rubidium hexafluorotantalate(V) (RbTaF6) (space group No. 194) / DFT (r2SCAN) / V/N: 26.3 Å³ per atom
AgTcF7 (space group No. 2) / r²SCAN+rVV10 / density: 4.49 g/cm³ / atomization energy per atom: 3.74 eV atom⁻¹